a-InGaZnO (In:Ga:Zn = 2:1:2), 91 O atoms, defect-free quenched configuration #4; LAK on r2SCAN geometries (remark: such values missed their lab check; a learned potential made the glass); mean abs(C_Q) of O-17 over all sites: 3.16 MHz; ⟨abs(C_Q)⟩ of ¹⁷O over the 33 sites with 3 metal–O bonds each: 4.38 MHz; ⟨abs(C_Q)⟩ of ¹⁷O over the 57 sites with 4 metal–O bonds each: 2.48 MHz